Q: What does r²SCAN+rVV10 give for Cs1 Mg1 S3 Sb1 in P2_1/m, monoclinic?
A: The electrons per atom (filled shells, Cs 5p) is 6.0, the band centre from the valence band top (filled shells, Cs 5p) is -7.91 eV, the electrons per atom (filled shells, Sb 5s) is 1.9, the band centre from the valence band top (filled shells, Sb 5s) is -7.69 eV, the electrons per atom (filled shells, Sb 5p) is 2.3 and the electrons per atom (filled shells, S 3p) is 5.0.